We ran PBEsol on a Sc2AuGa3(11-20) slab in No. 156 (4.3 Å thin film) (remark: doubtful) and found that its DOS within ~0.2 eV of EF is 0.976 states/eV per atom. We ran PBEsol on V3Mo2Cr4 in No. 164 and found that its DOS within ~0.2 eV of EF is 0.564 states/eV per atom. When a Hf2InN(11-20) slab in No. 160 (4.8 Å thin film) is calculated with r2SCAN, the DOS within ~0.2 eV of EF is 0.700 states/eV per atom. When Ti2TaMo6 in C2/m is calculated with HSE06, the DOS within ~0.2 eV of EF is 0.692 states/eV per atom. We ran HSE06 on the (110) surface of Ru4IrNiAl4 in P4mm (4.1 Å film) and found that its DOS within ~0.2 eV of EF is 0.573 states/eV per atom. We ran vdW-DF3-opt2 on a (110)-oriented slab of MgSc3Ir2 (slab thickness of about 9 Å, indexed in the ordered cell, Ir atoms nearest the surface replaced with Pt) (remark: doubtful) and found that its DOS within ~0.2 eV of EF is 0.710 states/eV per atom. When a CaIr2O6(10-11) slab in No. 162 (9.9 Å thin film) is calculated with PBEsol, the DOS within ~0.2 eV of EF is 0.608 states/eV per atom, the spin polarization around the Fermi energy is 24.72 % and the largest atomic spin magnetic moment is 0.635 Bohr magnetons. We ran PBEsol on a Cr2AlB2 MAB phase(100) slab (4.4 Å thin film) and found that its DOS within ~0.2 eV of EF is 0.813 states/eV per atom, its spin polarization around the Fermi energy is 28.15 % and its largest atomic spin magnetic moment is 1.454 Bohr magnetons. We ran HSE06 on a (001) film of Cu3Sn (about 10 Å thick, with Al for the outermost Sn) (remark: doubtful) and found that its DOS within ~0.2 eV of EF is 0.255 states/eV per atom. We ran BEEF-vdW on a BaCaZnIn(110) slab in No. 216 (13.9 Å thin film) (remark: doubtful) and found that its DOS within ~0.2 eV of EF is 0.938 states/eV per atom. We ran r2SCAN on Mn in No. 194 and found that its DOS within ~0.2 eV of EF is 1.159 states/eV per atom and its ⟨vF⟩ is 3.046 10⁵ m/s. When a (11-20)-oriented slab of Au2InSn (slab thickness of about 8 Å, indexed in the ordered cell, In atoms nearest the surface replaced with Ag) is calculated with PBEsol, the DOS within ~0.2 eV of EF is 0.367 states/eV per atom. We ran HSE06 on a MgTiTa(110) slab in No. 129 (9.2 Å thin film) and found that its DOS within ~0.2 eV of EF is 0.718 states/eV per atom. We ran r2SCAN+SOC on the (010) surface of WMo2Si6 in Fmmm (7.8 Å film) and found that its DOS within ~0.2 eV of EF is 0.456 states/eV per atom. We ran HSE03 on the (001) surface of Nb2Co7 in C2/m (17.5 Å film) (remark: doubtful: the cells may be in different spin or electronic states, so their differences needn't come from the stated change) and found that its DOS within ~0.2 eV of EF is 0.430 states/eV per atom and its spin polarization around the Fermi energy is 9.02 %. When Zn2In3 in No. 127 is calculated with r2SCAN, the DOS within ~0.2 eV of EF is 0.388 states/eV per atom.